* HfO2 (amorphous, 6.7 surface OH per nm²), surface O atom (bonded to H and Hf, and to In of the adsorbate; 2.1 Å below the adsorbate-free surface's top heavy atom; one of 2 alike) beside intact adsorbed InCl3, adsorbed at a surface density of 0.84 × 10¹⁴ per cm²: PBEsol ΔSCF on r²SCAN+rVV10 geometries (remark: its lab check passed, but had no case like this; one small patch, and a learned potential made the glass) EB(O 1s) (adsorbate-free surface E_vac = 0, calibrated to one experimental line) 536.14 eV, EB(O 1s) − EB(substrate O 1s) 1.63 eV
* α-cristobalite SiO2(101) slab terminated by 2.4 Me3SiO and 2.4 OH groups per nm² of surface, O atom (in a molecule with no bond to the surface; bonded to C; accepting an H bond from O) of intact adsorbed tBuCOOH, adsorbed at a surface density of 0.61 × 10¹⁴ per cm²: HSE06 ΔSCF on r²SCAN+rVV10 geometries (remark: its lab check passed, but had no case like this; one of several forms of this termination; at best metastable, as a reacted form is lower) EB(O 1s) (adsorbate-free surface E_vac = 0, calibrated to one experimental line) 536.91 eV, EB(O 1s) − EB(substrate O 1s) -0.31 eV